First-principles data

According to r2SCAN on HSE06 geometries, a scandium–niobium defect pair (ScHf–NbHf) in monoclinic hafnium oxide (charge -1, spin 1/2, about C1 symmetry, nucleus: Sc with 7 O at 2.06 to 2.31 Å, part of the defect, 3.85 Å from the atom with the most spin) (remark: transition-metal guests' couplings missed their lab check) has an isotropic ⁴⁵Sc hyperfine coupling constant A_iso of 4.06 MHz and an anisotropic hyperfine constant b of ⁴⁵Sc (A∥ = a + 2b) of 0.80 MHz.